DFT results

compound  system  method  remark  defect transition level (+3/+2) above E$_{V}$ of SnO [eV]
O vacancy with added 2 H near the interface of amorphous Al2O3 on SnO(001)  distance from interface 1 into the SnO: 2.7 Å  HISS  one site in one model; the passivant doesn't stay bonded at the defect; includes a wider rearrangement of the stack; the same calculation in HSE06 missed its lab check  0.29